Simulation summary

With RPBE at r²SCAN's lattice, we obtain for a beryllium substitutional on silicon in 4H-SiC (4H polytype, charge -2, C3v symmetry) a mean distance from Be to 4 C neighbours (for the defect's Be) of 1.890 Å.